one additional Ar atom incorporated in an amorphous Ta₂N matrix, in one cell, at the most stable site, with nearby atoms Ta 2.55, N 2.60, Ta 2.64, N 2.65, Ta 2.69, N 2.73, N 2.80, Ta 3.01, Ta 3.05, Ta 3.20 Å away by r2SCAN (remark: a most stable site has a host atom moved to another place, and a lower one may have been missed; a learned potential made the glass) => lowest of the three normal-mode frequencies of argon in a rigid host 175 cm-1, rigid-host ν_vib(Ar) for the middle of the three modes 243 cm-1, Ar vibrational frequency (frozen host, highest of three modes) 303 cm-1